Simulation summary

Q: What does LAK on r²SCAN geometries give for a Ga atom (bonded to 4 O; 2.94 Å from the defect) at interstitial H (charge -1; as a hydroxyl; nearest metals Zn at 2.4 Å, Zn at 2.4 Å, Ga at 2.5 Å, In at 2.9 Å and Ga at 2.9 Å) in amorphous InGaZnO4 of low density (5.53 g/cm³) (remark: such values missed their lab check; a learned potential made the glass; metals trap two of the electrons, and in HSE06 such forms are almost never as stable as charge +1; includes a lasting rearrangement of the glass)?
A: The quadrupole coupling C_Q of ⁷¹Ga is -17.1 MHz.